Compound, Case, Functional, Remark, Result
"dried non-crystalline SiO2 with strained, surface-exposed Si and free OH at an areal density of 1.4 nm⁻²", "Cl atom (in AlCl2; bonded to Al) of reacted AlCl3 (split into AlCl2 (on O) and Cl (on Si)), adsorbed at an areal density of 0.69/nm²", HSE06 ΔSCF on r2SCAN+rVV10 geometries, "its lab check passed, but had no case like this; one small patch, and a learned potential made the glass; the surface is metastable, as it has a lower form; other products may be lower", "core-level Cl 2p3/2 binding energy (from the vacuum level of the adsorbate-free surface, calibrated to one measured line) 204.62 eV"
N_O in low-density a-InGaZnO4 (5.24 g/cm³), "on the site of the oxygen atom that had bonds of 1.82, 1.90 and 2.11 Å to Ga, Zn and In, EF at the bottom of the conduction band, with respect to ½N2 and ½O2", HISS, "a learned potential made the glass; not checked against measurements, and a related check on crystals missed; one site in one model; includes a lasting rearrangement of the glass", formation energy (charge -1) 3.60 eV